DFT results

Y2ZrAs3 (I4/mmm)
functional: mBEEF
remark: doubtful: it includes the strain energy of another functional's geometry
formation energy: -1.52 eV/atom

MgTi2CuZn2CdSi2 (Amm2)
functional: DFT-PBEsol
formation energy: -0.26 eV/atom

Ba2CaAl2P4 (C2/m)
functional: TPSS
remark: doubtful: it includes the strain energy of another functional's geometry
formation energy: -1.08 eV/atom

In4AlPSb4 (Imm2)
functional: DFT-PBEsol
formation energy: -0.10 eV/atom

Sc6GeTe4S (C2/m)
functional: DFT-PBEsol
formation energy: -1.29 eV/atom

TaPt2 (I4/mmm)
functional: DFT (LDA)
formation energy: -0.75 eV/atom

SrMgZnGe2 (I-4m2)
functional: PET-MAD-S 1.6 (machine-learned potential)
formation energy: -0.50 eV/atom

CsCo3O6 (C2/m)
functional: DFT (r2SCAN)
formation energy: -1.38 eV/atom

MgCu3Ga2 (P63/mmc)
functional: DFT-PBEsol
formation energy: -0.13 eV/atom

Sc2TaB2 (C2/c)
functional: r2SCAN+D3(BJ)-ATM
formation energy: -0.27 eV/atom

Rb4K2AsBi (P3m1)
functional: optB88-vdW
remark: doubtful: it includes the strain energy of another functional's geometry
formation energy: -0.40 eV/atom

Li4H16As3PC4O12 (P1)
functional: r2SCAN+rVV10
formation energy: -1.10 eV/atom

zinc indium selenide (P-42m)
functional: PET-OMat-S (machine-learned potential)
formation energy: -0.60 eV/atom

NbCoSi (P-62m)
functional: DFT (r2SCAN)
formation energy: -0.59 eV/atom

Mg2Y2Pd8SnPb3 (Cm)
functional: DFT (r2SCAN)
formation energy: -0.64 eV/atom

Ca2Mg10AlGa3 (C2)
functional: PET-OMat-S (machine-learned potential)
formation energy: -0.15 eV/atom

BaSrMg4Ti4O14 (Cm)
functional: hybrid DFT (HSE06)
formation energy: -3.04 eV/atom

Zr3SnO8 (I-42m)
functional: DFT (LDA)
remark: doubtful: it includes the strain energy of another functional's geometry
formation energy: -3.35 eV/atom

YRh2Zn4 (P42/mnm)
functional: DFT-PBEsol
formation energy: -0.45 eV/atom

YScPt (P-62m)
functional: hybrid DFT (HSE06)
remark: doubtful: it includes the strain energy of another functional's geometry
formation energy: -1.09 eV/atom

Ge6Se5S (Imm2)
functional: PET-MAD-S 1.6 (machine-learned potential)
remark: doubtful: it includes the strain energy of another functional's geometry
formation energy: -0.10 eV/atom

HgAl2Te2Se2 (P1)
functional: SCAN
remark: doubtful: it includes the strain energy of another functional's geometry
formation energy: -0.61 eV/atom

CsAgTeCl6 (P312)
functional: DFT (LDA)
remark: doubtful: it includes the strain energy of another functional's geometry
formation energy: -1.03 eV/atom

Co2CuPtNi3 (P-1)
functional: MACE-MPA-0 (machine-learned potential)
formation energy: 0.00 eV/atom

CaPdCd (Pnma)
functional: DFT (LDA)
remark: doubtful: it includes the strain energy of another functional's geometry
formation energy: -0.60 eV/atom

SrCaPd2P2 (Pmm2)
functional: DFT (LDA)
remark: doubtful: it includes the strain energy of another functional's geometry
formation energy: -1.06 eV/atom

ScIn2N3 (P-3m1)
functional: DFT (LDA)
remark: doubtful: it includes the strain energy of another functional's geometry
formation energy: -0.75 eV/atom

TiGa2F8 (C2/m)
functional: r2SCAN+SOC
remark: doubtful: it includes the strain energy of another functional's geometry
formation energy: -3.03 eV/atom

MoWRu4Ni4 (Amm2)
functional: SOGGA11
formation energy: 0.13 eV/atom

BaCa2MgSnSiO8 (P3)
functional: optPBE-vdW
formation energy: -2.83 eV/atom

HgZn2S3 (Pmm2)
functional: hybrid DFT (HSE06)
formation energy: -0.72 eV/atom

MgSn3O4 (C2/m)
functional: rev-vdW-DF2
remark: doubtful: it includes the strain energy of another functional's geometry
formation energy: -1.72 eV/atom